DFT results

O$_{2}$ on Ru(10-15) precovered with 1.8 ethylbenzene molecules per nm², 1.69 nm² cell, PhEt: ethylbenzene; r2SCAN+rVV10//rev-vdW-DF2 (remark: the same calculation in rev-vdW-DF2 missed its lab check on clean surfaces; an adsorbed state may be short-lived; only a state on top of the layer, and a chemisorbed one may have been missed; it may split as it lands); adsorption energy E$_{ads}$ (negative = bound) -0.30 eV